r2SCAN meta-GGA gives RbWSbO6 (P4122) a bulk modulus of 129 GPa. HSE06 hybrid DFT predicts that Cd2STe (No. 122) has a calculated band gap of 1.6 eV.